{"compound": "MgFe3P2", "space_group": "C2/m", "method": "r2SCAN", "minimum Fe–P interatomic distance [Å]": 2.13, "minimum Mg–P interatomic distance [Å]": 2.78}